DFT results

1. alpha-quartz SiO2 (P3221), (0001) surface, 9.1 Å film: PBE+D3(BJ) (remark: doubtful: it includes the strain energy of another functional's geometry) surface energy γ 2.3 J/m^2; vs expt.: SiO2 (quartz, P3121): mean surface energy = 0.78 J/m² (powder)
2. LaGeSi (No. 119), (100) face, t_film = 8.6 Å: SevenNet-l3i5 (machine-learned potential) surface energy γ 0.7 J/m^2
3. ZnSnO3 (C2/m), (001) surface, 15.1 Å film: DFT-PBEsol surface energy γ 0.9 J/m^2
4. Co2AlSi2 (No. 164), (0001) face, t_film = 9.3 Å: MACE-MPA-0 (machine-learned potential) surface energy γ 1.6 J/m^2
5. ordered Hf0.5Zr0.5N (No. 59), (001) face, t_film = 16.5 Å: rev-vdW-DF2 (remark: doubtful: it includes the strain energy of another functional's geometry) surface energy γ 2.4 J/m^2
6. h-MgO (P63/mmc), (11-20) surface, 8.8 Å film: DFT-PBE surface energy γ 1.2 J/m^2; vs expt.: MgO (Fm-3m): mean surface energy = 1.04 J/m² (powder, smoke particles, heat of solution)
7. α-zirconium (No. 194), (10-10) face, t_film = 13.8 Å: MEAM (force field) surface energy γ 2.2 J/m^2; vs expt.: Zr (α (hcp), P63/mmc): mean surface energy = 1.9 J/m²
8. hafnium oxide (No. 29), (100) face, t_film = 5.3 Å: revPBE (remark: doubtful: it includes the strain energy of another functional's geometry) surface energy γ 1.0 J/m^2
9. Ga3AlAs2Sb2 (No. 156), (11-20) face, t_film = 4.2 Å: SevenNet-0+D3(BJ) (machine-learned potential) surface energy γ 0.6 J/m^2
10. ordered NbAs0.5P0.5 (No. 44), (010) face, t_film = 5.1 Å: PET-MAD-S 1.6 (machine-learned potential) surface energy γ 2.6 J/m^2
11. ZrTiN (Pmn21), (100) surface, 4.8 Å film: DFT-r2SCAN (remark: doubtful: it includes the strain energy of another functional's geometry) surface energy γ 2.4 J/m^2
12. W3Mo4 (No. 12), (001) face, t_film = 5.2 Å: EAM (force field) surface energy γ 2.6 J/m^2
13. KLiNb2Se4 (No. 164), (11-20) face, t_film = 7.0 Å: DFT-PBEsol surface energy γ 1.1 J/m^2
14. ordered W0.5Mo0.5Si2 (No. 12), (100) face, t_film = 7.8 Å: DFT-PBEsol surface energy γ 2.7 J/m^2
15. ordered Ga0.5Al0.5As (No. 8), (010) face, t_film = 8.0 Å: DFT (LDA) (remark: doubtful: it includes the strain energy of another functional's geometry) surface energy γ 0.9 J/m^2
16. ordered Ta0.5Nb0.5P (No. 44), (100) face, t_film = 6.6 Å: DFT-r2SCAN surface energy γ 2.8 J/m^2
17. Ru2NiSi6 (No. 71), (100) face, t_film = 5.8 Å: DFT-PBEsol (remark: doubtful: it includes the strain energy of another functional's geometry) surface energy γ 1.5 J/m^2
18. HfCd (P4/nmm), (110) surface, 6.4 Å film: DFT-PBEsol surface energy γ 1.6 J/m^2
19. orthorhombic KCNS, (010) face, t_film = 9.9 Å: DFT-PBE (remark: doubtful: it includes the strain energy of another functional's geometry) surface energy γ 0.2 J/m^2
20. GaAlNAs (P3m1), (11-20) surface, 3.5 Å film: DFT-PBEsol surface energy γ 0.2 J/m^2
21. Pd3P (Pnma), (010) surface, 7.4 Å film: MACE-MPA-0 (machine-learned potential) surface energy γ 1.1 J/m^2
22. trigonal Te (P3121), (0001) surface, 7.9 Å film: DFT-PBE surface energy γ 0.6 J/m^2
23. RbNaClI (No. 99), (110) face, t_film = 9.7 Å: DFT-PBEsol (remark: doubtful: it includes the strain energy of another functional's geometry) surface energy γ 0.1 J/m^2
24. Cu3Al (P21/m), (010) surface, 4.0 Å film: PBE+D3 (remark: doubtful: it includes the strain energy of another functional's geometry) surface energy γ 2.1 J/m^2
25. AuBe (P213), (001) surface, 9.3 Å film: r2SCAN+D3(BJ)-ATM surface energy γ 1.4 J/m^2
26. GdN (Fm-3m), (001) surface, 4.9 Å film: PET-OMat-S (machine-learned potential) surface energy γ 0.7 J/m^2
27. VTiCN (R3m), (11-20) surface, 8.8 Å film: PET-OMat-S (machine-learned potential) surface energy γ 2.5 J/m^2
28. Ga2Al3Sb5 (C2), (100) surface, 14.6 Å film: r2SCAN+rVV10 (remark: doubtful: it includes the strain energy of another functional's geometry) surface energy γ 1.1 J/m^2
29. ordered Mg0.4Zn0.6Te (No. 160), (010) face, t_film = 8.7 Å: PBE+U (remark: doubtful: it includes the strain energy of another functional's geometry) surface energy γ 0.2 J/m^2
30. HfZrCN (R3m), (11-20) surface, 8.2 Å film: DFT-PBE surface energy γ 3.0 J/m^2
31. Hf2Pd (No. 139), (110) face, t_film = 4.6 Å: MACE-MPA-0 (machine-learned potential) surface energy γ 1.7 J/m^2
32. PtNiGe2 (P21/m), (010) surface, 3.6 Å film: DFT-PBEsol surface energy γ 1.2 J/m^2